Simulation summary

TASK run on an N vacancy near the interface of SiO2 on Si3N4, 3.1 Å into the amorphous Si3N4 from interface 1, at a site bonded to 3 Si (remark: one site in one model; a metastable level in HSE06; the glass itself may hold the carrier; a nearby site is lower; a lower state of another sort isn't counted; the same calculation in HSE06 missed its lab check) finished: E(-1/-2) − EV, with EV of amorphous Si3N4 = 4.01 eV
r²SCAN+rVV10 with HSE06 band edges run on h-boron nitride, boron-site rhodium (remark: a charge may not be stable) finished: highest stable charge state = 2 e, lowest stable charge state = -3 e
HISS run on an O vacancy near the interface of amorphous Al2O3 on bixbyite In2O3(001), 4.7 Å into the bixbyite In2O3 from interface 1, at a site bonded to 4 In (remark: one site in one model; the same calculation in HSE06 missed its lab check) finished: +2/+1 thermodynamic transition level with respect to the VBM of bixbyite In2O3 = 3.31 eV, +1/0 thermodynamic transition level with respect to the VBM of bixbyite In2O3 = 3.39 eV
hybrid DFT (HSE06) run on HfO2 (hafnium dioxide) in Pca21, hafnium-site aluminum adjacent to oxygen-site fluorine, in its lowest form at each charge (remark: not checked against measurements) finished: P_min (q = 0), lowest principal value of the elastic dipole tensor Pij (P > 0 for expansion) = -7.4 eV, intermediate eigenvalue of the elastic dipole tensor in charge state 0 (positive for lattice expansion) = -3.2 eV, largest eigenvalue of the defect force-dipole tensor at charge 0 (positive when the defect expands the lattice) = 3.3 eV